DFT results

## Mn5FeSn2 (Amm2)
PET-OMat-S (machine-learned potential) results
compression modulus: 113 GPa

## GaB3P4 (P-43m)
DFT (PBE) results
compression modulus: 131 GPa

## Re2N3F3 (C2)
PET-MAD-S 1.6 (machine-learned potential) results
compression modulus: 88 GPa

## LiCa2Tl (Fm-3m)
DFT (PBEsol) results
compression modulus: 30 GPa

## Pd3Nb2Te8 (Pbam)
PET-OMat-S+D3(BJ) (machine-learned potential) results
compression modulus: 42 GPa

## TiSi3Ge4 (P-43m)
GFN1-xTB (tight binding) results
compression modulus: 67 GPa

## Pt3S2Se4 (C2/m)
optB88-vdW results
remark: doubtful: it relaxed to a cell whose proportions differ from the given one's by over 8%
compression modulus: 47 GPa

## HgZnTe2 (R3m)
DFT (PBE) results
compression modulus: 38 GPa

## MoSeTe (P63mc)
rVV10 results
compression modulus: 46 GPa

## Hf4VN5 (R-3m)
PET-OMat-S (machine-learned potential) results
compression modulus: 245 GPa

## MnFeNi2 (I-4m2)
MEAM (force field) results
compression modulus: 167 GPa

## HgTaO3 (Pm-3m)
vdW-DF results
compression modulus: 194 GPa

## GeSiO4 (I-4)
DFT (PBEsol) results
compression modulus: 26 GPa

## fcc Ag
DFT (PBE) results
compression modulus: 92 GPa
lab value: bulk modulus = 103 GPa (fcc, isothermal)

## Cd5S2SeTe2 (I-4m2)
DFT (PBE) results
compression modulus: 44 GPa

## Ti2SiGe (C2/m)
PET-MAD-S 1.6 (machine-learned potential) results
compression modulus: 123 GPa

## Cd3ZnSe4 (P21)
Stillinger-Weber (force field) results
compression modulus: 57 GPa

## Pb2ZrSnO6 (P4/mmm)
DFT (PBE) results
compression modulus: 152 GPa

## Sr2SnPbO6 (Fm-3m)
MACE-MPA-0+D3(BJ) (machine-learned potential) results
compression modulus: 135 GPa

## Fe2Co2MnNi (P4/mmm)
MACE-MPA-0 (machine-learned potential) results
compression modulus: 177 GPa

## HfVNi2 (P4/mmm)
SevenNet-l3i5 (machine-learned potential) results
compression modulus: 183 GPa

## GaAl2Sb2As (P3m1)
DFT (PBE) results
compression modulus: 52 GPa

## TaNbP2 (P1)
PET-OMat-S (machine-learned potential) results
compression modulus: 198 GPa

## IrCo2Si6 (Immm)
PET-OMat-S (machine-learned potential) results
compression modulus: 179 GPa